Computed values

The band of the antisymmetric N-H stretch of weakly hydrogen-bonded NH2 bonded to Si (one mode per cell) at the reacting site after the step N-H* + SiMe3Cl → N-SiMe2Cl* + CH4 on β-Si3N4(0001) (NH2: 6.0 nm⁻², NH: 6.0 nm⁻²) (1.5 nm² supercell) was studied in DFT-PBEsol (remark: not checked against measurements; the product may have lower forms), where its infrared intensity (per cell, field normal to the surface) equals 31 km/mol.
Within DFT-PBEsol, the band of the Si-H stretch of SiH bonded to B and two Si (one mode per cell) at the reacting site after the step BH3(g) + H* → BH2* + H2(g) (at a surface Si atom) on hydrogen-covered 2×1 silicon (001) surface (2.4 nm² supercell) (remark: not checked against measurements; the product may have lower forms; rough, from few k-points) is found to have an infrared intensity (per cell, summed over both in-plane directions) of 83 km/mol.
The band of the O-H stretch of hydrogen-bonded OH bonded to Si (the 2nd highest in wavenumber of 3 such; one mode per cell) at the reacting site after the step O-H* + Si(nPr)(OMe)3 → O-Si(nPr)(OMe)2* + MeOH on hydroxylated α-cristobalite SiO2(101) (single silanols, 4.9 OH/nm²) (1.6 nm² supercell) was studied in rev-vdW-DF2 (remark: not checked against measurements; the product may have lower forms), where its infrared intensity (per cell, field normal to the surface) equals 130 km/mol.